Calculated properties

SnNb2O6 (Pnma, No. 62) was studied in r²SCAN, where its density equals 5.42 g/cm³, its energy above competing phases equals 63 meV/atom and its cohesive energy equals 6.21 eV/atom. Within r²SCAN, CuMg2AlSe4 (Pmn21, No. 31) is found to have a density of 3.95 g/cm³, an energy above competing phases of 17 meV/atom and a cohesive energy of 3.72 eV/atom. Within r²SCAN, Ca7ZnSc16Se32 (C2/m, No. 12) is found to have a density of 4.24 g/cm³, an energy above competing phases of 31 meV/atom and a cohesive energy of 4.87 eV/atom. LaYCu3 (Cmcm, No. 63) was studied in r²SCAN, where its density equals 6.65 g/cm³, its energy above competing phases equals 26 meV/atom, its cohesive energy equals 4.13 eV/atom and its states at Fermi level equals 0.70 per eV per atom. Within r²SCAN, Zr5O2 (C2/c, No. 15) is found to have a density of 6.77 g/cm³, an energy above competing phases of 6 meV/atom, a cohesive energy of 6.59 eV/atom and a states at Fermi level of 0.34 per eV per atom. Er5Ru19P12 (P-62m, No. 189) was studied in r²SCAN, where its density equals 9.86 g/cm³, its energy above competing phases equals -37 meV/atom and its states at Fermi level equals 0.41 per eV per atom. CsMnAs (P4/nmm, No. 129) was studied in r2SCAN+rVV10, where its density equals 5.16 g/cm³, its energy above competing phases equals -134 meV/atom and its cohesive energy equals 3.11 eV/atom. HfTaN (P4/nmm) was studied in r²SCAN, where its density equals 14.69 g/cm³, its energy above competing phases equals 48 meV/atom, its cohesive energy equals 7.60 eV/atom and its states at Fermi level equals 0.44 per eV per atom. Within r2SCAN+rVV10, Mg2HgSe3 (Cmc21, No. 36) is found to have a density of 4.99 g/cm³, an energy above competing phases of 32 meV/atom and a cohesive energy of 3.11 eV/atom. Sc3MoO6 (R-3) was studied in r2SCAN+U, where its density equals 4.50 g/cm³ and its energy above competing phases equals 18 meV/atom. Within r²SCAN, CePd2Al2 (P4/nmm, No. 129) is found to have a density of 7.01 g/cm³, an energy above competing phases of 7 meV/atom, a cohesive energy of 4.73 eV/atom and a states at Fermi level of 0.73 per eV per atom. CrB-type SrGe was studied in r2SCAN+rVV10, where its density equals 4.69 g/cm³, its energy above competing phases equals -48 meV/atom, its cohesive energy equals 3.74 eV/atom and its states at Fermi level equals 0.27 per eV per atom.